r²SCAN run on Ba1 Np1 O6 Pr1 in P-31c finished: hole effective mass in the ab plane = 7.8 m_e, c-axis hole effective mass = 2.2 m_e
r²SCAN+rVV10 run on Br5 Fr2 Pd1 in P4/mmm finished: hole effective mass in the ab plane = 6.1 m_e, c-axis hole effective mass = 0.035 m_e
r²SCAN run on B1 Cd1 Ga1 O4 in I-4 finished: hole effective mass in the ab plane = 2.8 m_e, c-axis hole effective mass = 2.6 m_e
r²SCAN run on Ir2 O6 Pd1 in P321 finished: hole effective mass in the ab plane = 2.9 m_e, c-axis hole effective mass = 2.8 m_e
r²SCAN+rVV10 run on C12H7FO3 in P-1 finished: hole effective mass mh* at 2° from [100] = 2.1 m_e, hole effective mass mh* at 6° from [010] = 11 m_e
r²SCAN+rVV10 run on Ba1 Ge1 P2 in C2/c finished: mh* along b = 0.92 m_e, mh* (3° from a*) = 0.93 m_e, hole effective mass at 3° from the c axis = 3.8 m_e
r²SCAN run on Gd(SH)S in P21/m finished: hole effective mass mh* at 3° from [100] = 0.36 m_e, mh* along b = 1.1 m_e, hole mass 3° off the ab-plane normal = 2.3 m_e
r²SCAN+U run on Mn4 O12 P3 Rb1 in Pnnm finished: c-axis hole effective mass = 2.2 m_e, mh* along a = 22 m_e
r²SCAN run on Na4SnS4 in P-421c finished: hole effective mass in the ab plane = 1.3 m_e, c-axis hole effective mass = 2.0 m_e
r²SCAN run on Cs3As5O9 in P31m finished: hole effective mass in the ab plane = 3.0 m_e, c-axis hole effective mass = 11 m_e
r²SCAN run on Ag1 Bi1 S2 in C2/c finished: hole effective mass along a direction 14° from [101] = 0.33 m_e, mh* along b = 1.0 m_e, hole effective mass along a direction 17° from [10−1] = 1.2 m_e
r²SCAN+U run on Fe1 Nb1 O4 in Pnc2 finished: c-axis hole effective mass = 1.2 m_e, mh* along a = 2.5 m_e, mh* along b = 2.7 m_e
r²SCAN+U run on Mg1 O12 P3 Ti1 W1 in Cc finished: hole effective mass at 6° from the c axis = 28 m_e
r²SCAN run on K3 O6 Sc2 Tl1 in C2/m finished: hole effective mass mh* at 17° from [100] = 2.5 m_e, mh* along b = 3.1 m_e, hole mass 17° off the ab-plane normal = 12 m_e
r²SCAN+U run on Ca5 Mn4 O9 in Cm finished: mh* along b = 6.9 m_e, c-axis hole effective mass = 19 m_e, mh* normal to the bc plane = 29 m_e
r²SCAN+rVV10 run on Na1 Sc1 Te2 in R-3m finished: hole effective mass in the ab plane = 0.29 m_e, c-axis hole effective mass = 3.1 m_e